Calculations on an In atom (bonded to 6 O; 2.86 Å from the defect) at interstitial H (charge -1; as H on metal; nearest metals In at 2.1 Å, In at 2.2 Å, In at 2.2 Å, In at 2.9 Å and Zn at 2.9 Å) in amorphous InGaZnO_x (In/Ga/Zn molar ratio 5/1/6) with r²SCAN (remark: not checked against measurements; a learned potential made the glass; usually not the lowest form at this charge; without the cell's charged background, about 0.2 eV higher per unit of positive charge; with the core hole its sign may differ) yield an initial-state In 1s binding-energy shift (relative to its element's mean in the defect-free film) of 0.18 eV and an initial-state In 1s binding-energy shift (relative to the same atom without the defect) of 0.01 eV.
With r²SCAN, we obtain for an In atom (with a share of the trapped electrons; neighbours O at 2.07, 2.14, 2.20, 2.28 and 2.43 Å; nearest metal In at 2.85 Å; 1.89 Å from the defect) at an O vacancy holding one H (charge -1; as H on metal; the missing O was bonded to 3 In; nearest metals In at 1.9 Å, In at 1.9 Å, In at 2.0 Å, Zn at 2.9 Å and Ga at 3.5 Å) in amorphous InGaZnO4 (cooled at 3 K/ps) (remark: not checked against measurements; a learned potential made the glass; metals trap two of the electrons, and in HSE06 such forms are almost never as stable as charge +1; includes a lasting rearrangement of the glass; without the cell's charged background, about 0.2 eV higher per unit of positive charge; with the core hole its sign may differ) an initial-state In 1s binding-energy shift (relative to its element's mean in the defect-free film) of 0.03 eV and an initial-state In 1s binding-energy shift (relative to the same atom without the defect) of 0.42 eV.
With r²SCAN, we obtain for an In atom (bonded to 6 O; 3.26 Å from the defect) at interstitial H (charge -1; as a hydroxyl; nearest metals Zn at 2.2 Å, In at 2.4 Å, In at 2.6 Å, Ga at 2.7 Å and Zn at 3.2 Å) in amorphous InGaZnO_x (In/Ga/Zn molar ratio 4/1/1) (remark: not checked against measurements; a learned potential made the glass; the structure isn't a minimum in HSE06; metals trap two of the electrons, and in HSE06 such forms are almost never as stable as charge +1; includes a lasting rearrangement of the glass; without the cell's charged background, about 0.2 eV higher per unit of positive charge; with the core hole its sign may differ) an initial-state In 1s binding-energy shift (relative to its element's mean in the defect-free film) of 0.05 eV and an initial-state In 1s binding-energy shift (relative to the same atom without the defect) of 0.20 eV.
With r²SCAN, we obtain for an In atom (bonded to 5 O; to 6 O without the defect; 2.70 Å from the defect) at an O vacancy (charge +2; the missing O was bonded to 3 In and 1 Zn; nearest metals Zn at 2.5 Å, In at 2.6 Å, In at 2.7 Å, In at 2.7 Å and In at 3.0 Å) in amorphous indium zinc oxide with an atomic In:Zn ratio of 5:1 (remark: not checked against measurements; a learned potential made the glass; without the cell's charged background, about 0.2 eV higher per unit of positive charge; with the core hole its sign may differ) an initial-state In 1s binding-energy shift (relative to its element's mean in the defect-free film) of 0.37 eV and an initial-state In 1s binding-energy shift (relative to the same atom without the defect) of 0.36 eV.
With r²SCAN, we obtain for an In atom (bonded to 6 O; 3.95 Å from the defect) at an O vacancy holding two H (charge 0; as two H on metals; the missing O was bonded to 2 In and 1 Zn; nearest metals In at 2.1 Å, In at 2.1 Å, Zn at 2.2 Å, In at 3.2 Å and Zn at 3.2 Å) in amorphous InGaZnO_x (In/Ga/Zn molar ratio 5/1/3) (remark: not checked against measurements; a learned potential made the glass; with the core hole its sign may differ) an initial-state In 1s binding-energy shift (relative to its element's mean in the defect-free film) of 0.39 eV and an initial-state In 1s binding-energy shift (relative to the same atom without the defect) of 0.02 eV.
Calculations on an In atom (bonded to 5 O; 3.32 Å from the defect) at an O vacancy (charge +2; the missing O was bonded to 1 In and 2 Ga; nearest metals In at 2.1 Å, Ga at 2.6 Å, Ga at 2.7 Å, Zn at 3.2 Å and In at 3.3 Å) in amorphous InGaZnO_x (In/Ga/Zn molar ratio 2/1/1) with r²SCAN (remark: not checked against measurements; a learned potential made the glass; without the cell's charged background, about 0.2 eV higher per unit of positive charge; with the core hole its sign may differ) yield an initial-state In 1s binding-energy shift (relative to its element's mean in the defect-free film) of 0.06 eV and an initial-state In 1s binding-energy shift (relative to the same atom without the defect) of -0.11 eV.
With r²SCAN, we obtain for an In atom (bonded to 5 O; to 6 O without the defect; 2.46 Å from the defect) at an O vacancy holding one H (charge +1; as H on metal; the missing O was bonded to 2 In and 2 Zn; nearest metals Zn at 1.9 Å, In at 2.1 Å, In at 2.5 Å, Zn at 3.0 Å and Ga at 3.4 Å) in amorphous InGaZnO_x (In/Ga/Zn molar ratio 1/1/2) (remark: not checked against measurements; a learned potential made the glass; without the cell's charged background, about 0.2 eV higher per unit of positive charge; with the core hole its sign may differ) an initial-state In 1s binding-energy shift (relative to its element's mean in the defect-free film) of 0.78 eV and an initial-state In 1s binding-energy shift (relative to the same atom without the defect) of 0.38 eV.
Calculations on an In atom (neighbours O at 2.06, 2.11, 2.27, 2.30 and 2.54 Å; H at 2.04 Å; nearest metal Ga at 3.21 Å; 1.82 Å from the defect) at an O vacancy holding one H (charge +1; as H on metal; the missing O was bonded to 2 In, 1 Ga and 1 Zn; nearest metals In at 1.8 Å, Zn at 2.2 Å, Ga at 2.2 Å, In at 2.5 Å and Zn at 3.4 Å) in amorphous InGaZnO_x (In/Ga/Zn molar ratio 1/3/6) with r²SCAN (remark: not checked against measurements; a learned potential made the glass; includes a lasting rearrangement of the glass; without the cell's charged background, about 0.2 eV higher per unit of positive charge; with the core hole its sign may differ) yield an initial-state In 1s binding-energy shift (relative to its element's mean in the defect-free film) of 0.52 eV and an initial-state In 1s binding-energy shift (relative to the same atom without the defect) of 0.07 eV.
Calculations on an In atom (bonded to 6 O; 3.29 Å from the defect) at an O vacancy (charge 0; the missing O was bonded to 2 In and 1 Ga; nearest metals In at 1.7 Å, In at 1.9 Å, Ga at 2.3 Å, In at 3.3 Å and In at 3.7 Å) in amorphous In-Ga-Zn oxide (In:Ga:Zn = 3:1:2) with r²SCAN (remark: not checked against measurements; a learned potential made the glass; it may ionize in a larger cell; with the core hole its sign may differ) yield an initial-state In 1s binding-energy shift (relative to its element's mean in the defect-free film) of -0.35 eV and an initial-state In 1s binding-energy shift (relative to the same atom without the defect) of -0.14 eV.
With r²SCAN, we obtain for an In atom (bonded to 6 O; 3.52 Å from the defect) at an O vacancy holding two H (charge +2; as one H on metal and a hydroxyl; the missing O was bonded to 1 In and 2 Ga; nearest metals Ga at 1.6 Å, In at 2.1 Å, Ga at 2.7 Å, Ga at 3.0 Å and In at 3.2 Å) in amorphous indium gallium oxide with an atomic In:Ga ratio of 1:1 (remark: not checked against measurements; a learned potential made the glass; without the cell's charged background, about 0.2 eV higher per unit of positive charge; with the core hole its sign may differ) an initial-state In 1s binding-energy shift (relative to its element's mean in the defect-free film) of -0.20 eV and an initial-state In 1s binding-energy shift (relative to the same atom without the defect) of 0.04 eV.
With r²SCAN, we obtain for an In atom (bonded to 5 O; to 6 O without the defect; 3.24 Å from the defect) at interstitial H (charge +1; as a hydroxyl; nearest metals Ga at 2.3 Å, Ga at 2.4 Å, Ga at 2.5 Å, In at 3.1 Å and In at 3.2 Å) in amorphous indium gallium oxide with an atomic In:Ga ratio of 1:5 (remark: not checked against measurements; a learned potential made the glass; without the cell's charged background, about 0.2 eV higher per unit of positive charge; with the core hole its sign may differ) an initial-state In 1s binding-energy shift (relative to its element's mean in the defect-free film) of 0.08 eV and an initial-state In 1s binding-energy shift (relative to the same atom without the defect) of 0.18 eV.
Calculations on an In atom (bonded to 6 O; 3.63 Å from the defect) at an O vacancy (charge +2; the missing O was bonded to 2 In, 1 Ga and 1 Zn; nearest metals Ga at 2.0 Å, In at 2.1 Å, In at 2.5 Å, Zn at 2.6 Å and Zn at 3.2 Å) in amorphous InGaZnO_x (In/Ga/Zn molar ratio 4/2/3) with r²SCAN (remark: not checked against measurements; a learned potential made the glass; without the cell's charged background, about 0.2 eV higher per unit of positive charge; with the core hole its sign may differ) yield an initial-state In 1s binding-energy shift (relative to its element's mean in the defect-free film) of -0.53 eV and an initial-state In 1s binding-energy shift (relative to the same atom without the defect) of -0.05 eV.
With r²SCAN, we obtain for an In atom (bonded to 5 O; 3.63 Å from the defect) at an O vacancy holding two H (charge 0; as two H on metals; the missing O was bonded to 3 In; nearest metals In at 1.9 Å, In at 2.1 Å, In at 2.1 Å, In at 3.7 Å and In at 3.7 Å) in amorphous indium gallium oxide with an atomic In:Ga ratio of 3:1 (remark: not checked against measurements; a learned potential made the glass; with the core hole its sign may differ) an initial-state In 1s binding-energy shift (relative to its element's mean in the defect-free film) of -0.15 eV and an initial-state In 1s binding-energy shift (relative to the same atom without the defect) of 0.07 eV.
Calculations on an In atom (bonded to 6 O; to 4 O without the defect; 2.77 Å from the defect) at interstitial H (charge -1; as a hydroxyl; nearest metals Zn at 2.4 Å, Zn at 2.5 Å, In at 2.8 Å, In at 2.9 Å and In at 2.9 Å) in amorphous In-Ga-Zn oxide (In:Ga:Zn = 2:2:1) with r²SCAN (remark: not checked against measurements; a learned potential made the glass; metals trap two of the electrons, and in HSE06 such forms are almost never as stable as charge +1; includes a lasting rearrangement of the glass; without the cell's charged background, about 0.2 eV higher per unit of positive charge; with the core hole its sign may differ) yield an initial-state In 1s binding-energy shift (relative to its element's mean in the defect-free film) of 0.00 eV and an initial-state In 1s binding-energy shift (relative to the same atom without the defect) of -0.02 eV.
With r²SCAN, we obtain for an In atom (bonded to 6 O; 3.66 Å from the defect) at an O vacancy holding one H (charge +1; as H on metal; the missing O was bonded to 2 In and 2 Zn; nearest metals Zn at 1.9 Å, In at 2.1 Å, In at 2.3 Å, Zn at 2.9 Å and Zn at 3.5 Å) in amorphous indium zinc oxide with an atomic In:Zn ratio of 1:2 (remark: not checked against measurements; a learned potential made the glass; without the cell's charged background, about 0.2 eV higher per unit of positive charge; with the core hole its sign may differ) an initial-state In 1s binding-energy shift (relative to its element's mean in the defect-free film) of 0.00 eV and an initial-state In 1s binding-energy shift (relative to the same atom without the defect) of 0.05 eV.
Calculations on an In atom (with a share of the trapped electrons; neighbours O at 2.17, 2.22, 2.24 and 2.52 Å; nearest metal Zn at 2.82 Å; 1.39 Å from the defect) at an O vacancy (charge 0; the missing O was bonded to 2 In and 2 Zn; nearest metals In at 1.4 Å, Zn at 2.1 Å, In at 2.7 Å, Zn at 3.2 Å and Zn at 3.3 Å) in amorphous indium zinc oxide with an atomic In:Zn ratio of 1:3 with r²SCAN (remark: not checked against measurements; a learned potential made the glass; includes a lasting rearrangement of the glass; with the core hole its sign may differ) yield an initial-state In 1s binding-energy shift (relative to its element's mean in the defect-free film) of 0.39 eV and an initial-state In 1s binding-energy shift (relative to the same atom without the defect) of 0.31 eV.
Calculations on an In atom (bonded to 6 O; 3.94 Å from the defect) at an O vacancy (charge 0; the missing O was bonded to 3 In and 1 Zn; nearest metals Zn at 1.9 Å, In at 2.1 Å, In at 2.2 Å, In at 2.7 Å and Zn at 3.3 Å) in amorphous indium zinc oxide with an atomic In:Zn ratio of 1:1 with r²SCAN (remark: not checked against measurements; a learned potential made the glass; the structure isn't a minimum in HSE06; it may ionize in a larger cell; with the core hole its sign may differ) yield an initial-state In 1s binding-energy shift (relative to its element's mean in the defect-free film) of -0.06 eV and an initial-state In 1s binding-energy shift (relative to the same atom without the defect) of 0.08 eV.
Calculations on an In atom (neighbours O at 2.05, 2.15, 2.17 and 2.24 Å; H at 1.92 Å; nearest metal In at 3.11 Å; 1.92 Å from the defect) at an O vacancy holding one H (charge -1; as H on metal; the missing O was bonded to 3 In; nearest metals In at 2.0 Å, In at 2.0 Å, In at 2.2 Å, In at 3.3 Å and In at 3.8 Å) in amorphous indium zinc oxide with an atomic In:Zn ratio of 2:1 with r²SCAN (remark: not checked against measurements; a learned potential made the glass; the structure isn't a minimum in HSE06; it may ionize in a larger cell; metals trap two of the electrons, and in HSE06 such forms are almost never as stable as charge +1; includes a lasting rearrangement of the glass; without the cell's charged background, about 0.2 eV higher per unit of positive charge; with the core hole its sign may differ) yield an initial-state In 1s binding-energy shift (relative to its element's mean in the defect-free film) of 0.34 eV and an initial-state In 1s binding-energy shift (relative to the same atom without the defect) of 0.47 eV.
Calculations on an In atom (bonded to 5 O; 3.72 Å from the defect) at interstitial H (charge -1; as H on metal; nearest metals In at 1.8 Å, In at 2.2 Å, In at 2.5 Å, In at 3.0 Å and In at 3.2 Å) in amorphous indium gallium oxide with an atomic In:Ga ratio of 2:1 with r²SCAN (remark: not checked against measurements; a learned potential made the glass; usually not the lowest form at this charge; includes a lasting rearrangement of the glass; without the cell's charged background, about 0.2 eV higher per unit of positive charge; with the core hole its sign may differ) yield an initial-state In 1s binding-energy shift (relative to its element's mean in the defect-free film) of 0.35 eV and an initial-state In 1s binding-energy shift (relative to the same atom without the defect) of 0.09 eV.
With r²SCAN, we obtain for an In atom (bonded to 7 O; to 6 O without the defect; 3.44 Å from the defect) at interstitial H (charge -1; as H on metal; nearest metals Ga at 1.6 Å, Ga at 2.1 Å, Ga at 3.1 Å, In at 3.2 Å and In at 3.2 Å) in amorphous InGaZnO_x (In/Ga/Zn molar ratio 3/1/1) (remark: not checked against measurements; a learned potential made the glass; usually not the lowest form at this charge; without the cell's charged background, about 0.2 eV higher per unit of positive charge; with the core hole its sign may differ) an initial-state In 1s binding-energy shift (relative to its element's mean in the defect-free film) of -0.26 eV and an initial-state In 1s binding-energy shift (relative to the same atom without the defect) of 0.01 eV.
With r²SCAN, we obtain for an In atom (bonded to 6 O; 3.07 Å from the defect) at an O vacancy holding two H (charge +2; as one H on metal and a hydroxyl; the missing O was bonded to 2 In, 1 Ga and 1 Zn; nearest metals Ga at 1.9 Å, Zn at 2.4 Å, In at 2.7 Å, In at 3.0 Å and In at 3.7 Å) in amorphous InGaZnO_x (In/Ga/Zn molar ratio 3/2/1) (remark: not checked against measurements; a learned potential made the glass; without the cell's charged background, about 0.2 eV higher per unit of positive charge; with the core hole its sign may differ) an initial-state In 1s binding-energy shift (relative to its element's mean in the defect-free film) of 0.16 eV and an initial-state In 1s binding-energy shift (relative to the same atom without the defect) of 0.27 eV.
With r²SCAN, we obtain for an In atom (bonded to 5 O; 2.76 Å from the defect) at an O vacancy (charge 0; the missing O was bonded to 2 In and 2 Ga; nearest metals Ga at 1.8 Å, In at 1.8 Å, Ga at 2.2 Å, In at 2.8 Å and Ga at 3.5 Å) in amorphous indium gallium oxide with an atomic In:Ga ratio of 1:2 (remark: not checked against measurements; a learned potential made the glass; includes a lasting rearrangement of the glass; with the core hole its sign may differ) an initial-state In 1s binding-energy shift (relative to its element's mean in the defect-free film) of -0.03 eV and an initial-state In 1s binding-energy shift (relative to the same atom without the defect) of 0.00 eV.
Calculations on an In atom (bonded to 6 O; to 5 O without the defect; 3.87 Å from the defect) at an O vacancy (charge +2; the missing O was bonded to 2 In and 1 Ga; nearest metals Ga at 2.0 Å, In at 2.0 Å, In at 2.9 Å, In at 3.4 Å and Ga at 3.5 Å) in amorphous InGaZnO_x (In/Ga/Zn molar ratio 1/2/1) with r²SCAN (remark: not checked against measurements; a learned potential made the glass; includes a lasting rearrangement of the glass; without the cell's charged background, about 0.2 eV higher per unit of positive charge; with the core hole its sign may differ) yield an initial-state In 1s binding-energy shift (relative to its element's mean in the defect-free film) of 0.79 eV and an initial-state In 1s binding-energy shift (relative to the same atom without the defect) of 0.11 eV.
With r²SCAN, we obtain for an In atom (with a share of the trapped electrons; neighbours O at 2.14, 2.15, 2.30 and 2.46 Å; nearest metal In at 2.79 Å; 4.9 Å from the defect) at interstitial H (charge -1; as a hydroxyl; nearest metals In at 2.5 Å, Zn at 2.7 Å, Zn at 2.7 Å, Zn at 2.7 Å and Zn at 2.7 Å) in amorphous In-Ga-Zn oxide (In:Ga:Zn = 1:1:4) (remark: not checked against measurements; a learned potential made the glass; metals trap two of the electrons, and in HSE06 such forms are almost never as stable as charge +1; includes a lasting rearrangement of the glass; without the cell's charged background, about 0.2 eV higher per unit of positive charge; with the core hole its sign may differ) an initial-state In 1s binding-energy shift (relative to its element's mean in the defect-free film) of 0.33 eV and an initial-state In 1s binding-energy shift (relative to the same atom without the defect) of -0.06 eV.